formula; space group; functional; enthalpy of mixing ΔH_mix from the Fm-3m end members ScTiCo2 and ScZrCo2 [meV/atom]
Sc2ZrTiCo4; P4/mmm; SevenNet-0 (machine-learned potential); 7.310